monoclinic HfO2 [P21/c], S on O's site next to Ta on Hf's site, charge 0, spin 1/2, on the O site with 3 Hf at a mean 2.08 Å, about C1 symmetry, nucleus: Ta with 6 O at 2.08 to 2.21 Å and 1 S at 2.32 Å, part of the defect and with the most spin / DD-PBE0 on HSE06 geometries (remark: transition-metal guests' couplings missed their lab check; much of the isotropic part may be the PAW potential's error; the PAW potential made test molecules' isotropic parts too large; the orbital term is left out, and may be large; the isotropic part lacks core polarization) / isotropic ¹⁸¹Ta hyperfine coupling a: -474 MHz